DFT results

compound & symmetry & method & enthalpy of formation [eV/atom] & observed \\
\hline
Ta3CsTe3 & P6_3/m, no. 176 & r2SCAN & -0.52 & - \\
Li2Rh & I4/mcm & r2SCAN & -0.06 & - \\
Ag$_{3}$PS$_{4}$ & Pmn2$_{1}$, #31 & r2SCAN & -0.27 & - \\
As$_{2}$O$_{5}$ & C2/c, #15 & HSE06 & -1.04 & As2O5 (P212121): formation enthalpy = -221.1 kcal/mol (298 K) \\
HfZr3O6S2 & Pcca & r2SCAN & -3.24 & - \\
Mg$_{2}$Zr$_{3}$C$_{2}$O$_{3}$ & P3m1, #156 & r2SCAN & -2.06 & - \\
SnTe & P6$_{3}$/mmc, #194 & r2SCAN+rVV10 & -0.25 & SnTe (Fm-3m): formation enthalpy = -61.3 kJ/mol (298 K) \\
ThSn$_{3}$N & P4/nmm, #129 & r2SCAN+rVV10 & -0.76 & - \\
KBC$_{5}$ & Pmm2, #25 & HSE06 & -0.12 & - \\
Al$_{3}$B$_{8}$ & Pmmm, #47 & r2SCAN & 0.05 & - \\
AlTaO4 & I41md & HSE06 & -3.00 & - \\
PbLaCoRuO$_{6}$ & Pc, #7 & r2SCAN & -1.86 & - \\